DFT results

Task: estimate the PBEsol result for vanadium on a lattice site in diamond-cubic germanium (q = -1, 2 unpaired spins) (remark: from a small supercell, whose images affect the defect strongly; the host's gap nearly or wholly closes in this functional).
Answer: stretching force constant between V and Ge (the 4 nearest Ge) 7.8 eV/Å²